DFT results

Within r²SCAN+rVV10, RbMnNpS4 (space group P21/m, monoclinic) is found to have an electric field gradient V_zz at Rb of 2.94 ×10²¹ V/m², an EFG asymmetry parameter η at the Rb site of 0.38, a magnitude of the Rb quadrupole coupling constant of 9.49 MHz, a max. NQR freq. (Rb) of 4.85 MHz, an electric field gradient V_zz at Mn of 5.19 ×10²¹ V/m² and an EFG asymmetry parameter η at the Mn site of 0.61.

Ba4As2S (space group Fd-3m, cubic) was studied in r²SCAN+rVV10, where its energy above the hull (EAH) equals 164 meV/atom, its atomisation energy per atom equals 4.11 eV/atom and its ρ_calc equals 3.98 g/cc.

Within r2SCAN, CaPt4Ga6 (space group P-6m2, hexagonal) is found to have a C11 of 172 GPa, a C12 of 118 GPa, a C13 of 122 GPa, a C33 of 160 GPa and a C44 of 46.2 GPa.

magnesium cobalt diphosphate (space group P-1, triclinic) was studied in r²SCAN+U shifted to the HSE06 gap, where its refractive index n (λ → ∞) equals 1.66, its optical permittivity ε_opt equals 2.76, its 589 nm refractive index equals 1.68, its optical birefringence (λ → ∞) equals 0.033, its birefringence (λ = 589 nm) equals 0.035 and its ν_d equals 69.

tetrapotassium orthosilicate (space group P21/c, monoclinic) was studied in r2SCAN, where its C46 equals -2.0 GPa.

Within r²SCAN+rVV10, TiSbS3 (space group Pnma) is found to have a B_0 of 40 GPa.

Nb3VO8 (space group Cm, monoclinic) was studied in r²SCAN+U, where its Fermi-level density of states equals 0.17 per eV per atom.

Within r2SCAN, AgRuO4 (space group I-4, tetragonal) is found to have a C11 of 36.4 GPa, a C12 of -1.2 GPa, a C13 of 10.7 GPa, a C33 of 16.3 GPa, a C44 of 7.3 GPa and a C66 of 4.6 GPa.